Crystal; Symmetry; System; Method; Remark; Calculated Eg [eV]
MoRu₂Si; P4/mmm, no. 123; (110) surface, 6.0 Å film; r2SCAN meta-GGA; -; 0.0
Rh₃Ga; -; (111) slab, about 13 Å thick; HSE06 hybrid DFT; -; 0.0
Sc₂PtPdGa₄; Amm2, no. 38; (010) surface, 4.2 Å film; r2SCAN meta-GGA; -; 0.0
Ba2Si; Pnma; (010) surface, 10.5 Å film; GW (G0W0 from r2SCAN); -; 0.5
NaLuSO; Fdd2, no. 43; -; B1WC; doubtful: the cell's symmetry or starting geometry may have kept it from a lower structure; 3.7
Ca₃PbH₂; Cmcm, no. 63; (110) surface, 6.9 Å film; HSEsol; -; 0.0
PbGe4SeSTe3; Cm; -; HSE06 hybrid DFT; -; 0.8
Hf₂N₂O; I4/mmm, no. 139; -; DFT (PBEsol); doubtful: it relaxed to a cell whose proportions differ from the given one's by over 8%; 1.8
MgCu₄P₂; P4₂/mnm, no. 136; (001) surface, 9.3 Å film; HSEsol; -; 0.0
BeHg₂ZnSeTe₃; Pm, no. 6; -; HSE06 hybrid DFT; -; 1.0
EuPdGe3; I4mm; (100) surface, 6.6 Å film; HSE06 hybrid DFT; -; 0.0
CaMg2AsP; Cmmm; -; r2SCAN50; -; 2.7